First-principles data

Formula, System, Functional, Remark, Share of the assigned vibration in the band [%]
H-terminated Si(110) (apart from the reaction site), "band of the wag of NH2 bonded to Si (mixed with the motion of the slab's own bonds; one mode per cell) at the reacting site after the step NH3(g) → NH2* + H* (at two bonded surface atoms (bare Si and bare Si)), 1.3 nm² cell", r2SCAN+rVV10, the product may have lower forms, 79
hydroxylated (101) face of α-cristobalite SiO₂ with 4.9 OH nm⁻² present as single silanols, "band of the rock of CH3 bonded to N (mixed with the antisymmetric deformation of CH3 bonded to N; the higher in wavenumber of 2 such; 3 modes per cell) at the reacting site after the step Al-O-H* + Hf(NMe2)4 → Al-O-Hf(NMe2)3* + HNMe2 (earlier: AlMe3 monomer binds at O-H and loses Me as CH4, then H2O replaces the grafted group's Me with OH, releasing CH4 (twice)), 1.6 nm² cell", r2SCAN+rVV10, the product may have lower forms, 68